ε-Ag3Sn (space group Pmmn, No. 59), biaxially strained by +1.6% in the (001) plane | PBEsol | theoretical energy gap 0.00 eV [measured: unstrained Ag3Sn (Pmmn): band gap = 0 eV (a metal, no gap)]
InGaAsBi (space group Pmm2, No. 25), with the lattice vectors of InGaAsSb | PET-OMat-S (machine-learned potential) | lowest zone-center optical phonon frequency (negative if imaginary) 27.53 cm^-1
ordered CdSe0.5Te0.5 (space group P-4m2, No. 115) | WC (remark: without LO-TO splitting) | highest phonon wavenumber at q = 0 (without LO–TO splitting) 170 cm^-1
iodine (I), sheet | LDA | N(E) within ~0.4 eV of EF 0.504 states/eV per atom
LAO (LaAlO3) (space group I4/mcm, No. 140) | SevenNet-0 (machine-learned potential) (remark: without LO-TO splitting) | highest phonon wavenumber at q = 0 (without LO–TO splitting) 730 cm^-1
ordered Mg0.5Hg0.5I2 (space group P-4m2, No. 115), biaxially strained by +0.75% in the (001) plane | HSE06@PBE | theoretical direct band gap 2.672 eV
AuInGa4Se8 (space group F-43m, No. 216) | r2SCAN (remark: doubtful: it includes the strain energy of another functional's geometry) | enthalpy of formation -0.49 eV per atom
In4Te2SeS (space group P3m1), -3% biaxial strain in the (0001) plane | r2SCAN+D3(BJ) | E_strained − E_unstrained 14.64 meV per atom | mean in-plane stress (negative in compression) -2.569 GPa
Ba2SrTi3O9 (space group P-3m1, No. 164) | PBEsol | hole effective mass mh* harmonically averaged over directions 1.071 m_0
TaCrP (space group Pnma, No. 62) | PBE | total magnetic moment per atom 0.46 Bohr magnetons per atom
HAsTe3 (space group R-3, No. 148), pressure: 2 GPa | PBE+D3(BJ) | change in cell volume -3.285 %
Ti3Ir3GeSi2 (space group P-6, No. 174), biaxially strained by -2% in the (0001) plane | PBEsol | lattice parameter a 6.202 Å | lattice parameter c 3.826 Å | calculated density 11.06 g/cc | average nearest-neighbor distance ⟨dNN⟩ 2.459 Å | shortest center-to-vertex distance in the Si coordination polyhedron 2.339 Å | d_max from Si to its first coordination shell 2.637 Å
ZrSi2O6 (space group C222) | HSEsol | theoretical direct band gap 6.903 eV
BeZnTe2 (space group P3m1, No. 156) | MACE-MPA-0 (machine-learned potential) | elastic stiffness c44 21.65 GPa | ν (Hill average) 0.291 | longitudinal wave speed cL in a polycrystal 4.156 km/s | transverse acoustic velocity vT in polycrystalline form 2.255 km/s | θD from elastic constants 251.8 K
TaNb3N4 (space group Pmm2), at 1.5 GPa | mBJ | theoretical direct band gap 0.835 eV
H3AlO3 (space group P212121), -1% biaxial strain in the (001) plane | LDA | effective mass of electrons 0.44 m_0
ordered Sc0.4In0.4Ga0.2N (space group R3m, No. 160), biaxially strained by +1% in the (0001) plane | r2SCAN | theoretical direct band gap 1.931 eV
Al2B4N5P (space group P3m1, No. 156) | rVV10 (remark: doubtful: it includes the strain energy of another functional's geometry) | enthalpy of formation -0.38 eV per atom
K3BrI2 (space group P-3m1, No. 164) | WC | hole effective mass mh* harmonically averaged over directions 1.148 m_0
CaZr2Pb2 (space group P4/nmm, No. 129) | MACE-MPA-0 (machine-learned potential) | lowest zone-center optical phonon frequency (negative if imaginary) 29.79 cm^-1
TaZr2N3 (space group I4/mmm, No. 139), ε_[100] = +3%, uniaxial | PBEsol (remark: doubtful) | E_strained − E_unstrained 8.667 meV per atom
Al2Ge4O11 (space group P-1) | rev-vdW-DF2 | theoretical energy gap 2.06 eV
VWO5 (space group Pmn21, No. 31), biaxially strained by -2.4% in the (001) plane | r2SCAN | total magnetic moment per atom 0.13 Bohr magnetons per atom
PbSi5Ge6 (space group P3m1, No. 156), ε_[0001] = -1.5%, uniaxial | r2SCAN | N(E) within ~0.4 eV of EF 0.098 states/eV per atom | E_strained − E_unstrained 2.818 meV per atom | uniaxial tensile stress (negative in compression) -2.438 GPa